Simulation summary

BiInTe₂ in R-3m, rhombohedral, temperature: 300 / PET-OMAD, anharmonic (SCPH), static frequency at 300 K (on a structure that the potential relaxed and DFT didn't) / lowest static optical phonon frequency at Γ (SCPH, ML potential, 300 K): 58 cm⁻¹
CdNaSb in P6₃mc, hexagonal, temperature: 300 / PET-OMAD, anharmonic (SCPH), static frequency at 300 K (on a structure that the potential relaxed and DFT didn't) / lowest static optical phonon frequency at Γ (SCPH, ML potential, 300 K): 57 cm⁻¹